First-principles data

Compound; Symmetry; Case; Theory; Remark; Result
orthorhombic Sb2Se3; Pnma; antisite selenium on the antimony sublattice (Se_Sb), 4c site (0.03, 0.25, 0.17); r²SCAN+rVV10 with HSE06 band edges; further charges may be stable; "(+1/-1) CTL above the VBM 0.49 eV; (+1/-1) CTL below the CBM 0.92 eV"
monoclinic ZrO2; P21/c; vacancy–scandium defect pair (V_O–Sc_Zr); HSE06; -; "(+2/+1) CTL above the VBM 0.34 eV; (+2/+1) CTL below the CBM 4.86 eV; (+1/0) CTL above the VBM 4.01 eV; (+1/0) CTL below the CBM 1.20 eV; (0/-1) CTL above the VBM 4.46 eV; (0/-1) CTL below the CBM 0.75 eV"